Calculated properties

| Compound | System | Functional | Al-F distance [Å] | Al-O distance (center to ligand) [Å] | Smallest F-Al-O angle [degrees] | Largest F-Al-O angle [degrees] | O-Al-O angle [degrees] |
|---|---|---|---|---|---|---|---|
| gaseous AlF(OH)2 | name: fluorodihydroxoaluminium | ωB97X-D3(BJ) | 1.649 | 1.688 | 118 | 121 | 121 |